DFT results

orthorhombic Fe$_6$NiIr (Cmmm)
functional: r2SCAN meta-GGA
real part of the relative permittivity at 633 nm: -2.3
imaginary relative permittivity (2nk) at 633 nm: 21